DFT results

a monoclinic Sr$_{2}$ZnNAs(010) slab (space group P2$_{1}$/m) (slab thickness = 8.0 Å) was studied in N12-SX, where its calculated band gap equals 1.45 eV.